TiMnFe₂Ir₂Al₂ [P-4m2], Ni replacing Fe, 1 in 8 by PBEsol → DOS within ~0.4 eV of E_F 0.511 states/eV per atom, DOS spin polarization near E_F 61.66 %, net spin magnetisation per cell 14.03 μB, highest spin magnetic moment among all atomic sites 2.910 μB
rhombohedral BaBiO3 [R-3], Ir substituting for Bi (site 2 of 2), 1 in 8 by PBEsol → DOS within ~0.4 eV of E_F 0.147 states/eV per atom, DOS spin polarization near E_F -57.90 %, net spin magnetisation per cell 2.015 μB, highest spin magnetic moment among all atomic sites 0.964 μB
Mg₃Y₃RhCuZn [P3] by PBEsol → DOS within ~0.4 eV of E_F 0.779 states/eV per atom
titanium nitride (Ti₄N) [Pm-3m] by MS-PBEl → DOS within ~0.4 eV of E_F 0.986 states/eV per atom
yttrium germanide (Y₅Ge₃) [P6₃/mcm], Ca replacing Y (8-fold site), 1 in 20 by HSE06 → DOS within ~0.4 eV of E_F 0.393 states/eV per atom
Ru-Al compound Ru₂Al₃ [I4/mmm], Pt replacing Al (next to 6 Al and 8 Ru), 1 in 15 by r2SCAN-L → DOS within ~0.4 eV of E_F 0.270 states/eV per atom
OsTlOCl4, sheet by MVS → DOS within ~0.4 eV of E_F 0.417 states/eV per atom
Pd-Au-Zn compound Pd₂Au₅Zn [Pbam], Ga replacing Au (site 3 of 3), 1 in 20 by HSE06 → DOS within ~0.4 eV of E_F 0.200 states/eV per atom
lanthanum palladium nickel antimonide (La₂PdNi₄Sb₃) [P-4m2], neutral Ni on the Sb site (4-fold site), 30-atom cell by PBEsol → DOS within ~0.4 eV of E_F 0.819 states/eV per atom
fluorite-type PtAl2 [Fm-3m], W substituting for Pt, 1 in 8 by r2SCAN+SOC → DOS within ~0.4 eV of E_F 0.450 states/eV per atom
Pd3Ni4Ge4 [Imm2], Al substituting for Ge (9-fold site), 1 in 12 by rev-vdW-DF2 → DOS within ~0.4 eV of E_F 0.444 states/eV per atom
lanthanum iridium germanide (LaIr₂Ge) [I4₁/amd], Si replacing Ge, 25% Si by PBEsol → DOS within ~0.4 eV of E_F 0.412 states/eV per atom